DFT results

We ran DFT (r2SCAN) on HfMn2 (R-3m) and found that its CIE 1976 lightness is 79, its a* value is 1, its color parameter b* is 1 and its CIELAB chroma C* is 2.
We ran DFT (r2SCAN) on Ca6AlSi2 (Immm) and found that its mean atomic volume is 29 A^3/atom.
When MnPa2Se6 (P2_1/c) is calculated with DFT (r2SCAN), the minimum manganese–selenium bond distance d_min is 2.58 Å and the minimum protactinium–selenium bond distance d_min is 2.73 Å.
When Sc4Pt2AuZn (R-3m) is calculated with DFT (r2SCAN), the calculated energy band gap is 0.0 eV.